Simulation summary

With r2SCAN, we obtain for La3Y2Si5 (space group C2/c) an energy of formation of -0.8 eV/atom.
With r2SCAN+rVV10, we obtain for VBi3 (space group Cmce) an energy of formation of 0.1 eV/atom.
With r2SCAN, we obtain for Co2Cu3 (space group R-3m) an energy of formation of 0.1 eV/atom.
With r2SCAN+rVV10, we obtain for Ti2O3(SO4) (space group P2/c) an energy of formation of -2.6 eV/atom.
With r2SCAN, we obtain for Co3Si5 (space group I4/m) an energy of formation of -0.4 eV/atom.
With r2SCAN+U, we obtain for Cu3PdO4 (space group Pmmm) an energy of formation of -0.8 eV/atom.
With r2SCAN, we obtain for Na4Ni3AuF12 (space group P21/c) an energy of formation of -2.3 eV/atom.
In the lab, Lu2O3 (Ia-3) shows a formation enthalpy of -449 kcal/mol, or -3.89 eV/atom. Calculations on Lu2O3 (space group R-3c) (no spin) with HSE06 yield an energy of formation of -3.6 eV/atom.
With r2SCAN+U, we obtain for MgMn2MoO6 (space group P-1) an energy of formation of -2.2 eV/atom.
Calculations on TlFeO2 (space group P21) with r2SCAN+rVV10 yield an energy of formation of -1.3 eV/atom.
Calculations on SrTh2H6 (space group Immm) with r2SCAN yield an energy of formation of -0.6 eV/atom.
Calculations on InGaGe2Te (space group Imma) with r2SCAN+rVV10 yield an energy of formation of -0.1 eV/atom.
Calculations on FeIn2SiSe6 (space group P21) with r2SCAN+rVV10 yield an energy of formation of -0.5 eV/atom.
Calculations on Ti2WO7 (space group P-1) with r2SCAN+rVV10 yield an energy of formation of -2.9 eV/atom.
With r2SCAN+rVV10, we obtain for Cu4(SO4)Se (space group I-4) an energy of formation of -0.7 eV/atom.
With r2SCAN, we obtain for Na4ZnNiO3 (space group P4/mmm) an energy of formation of -1.0 eV/atom.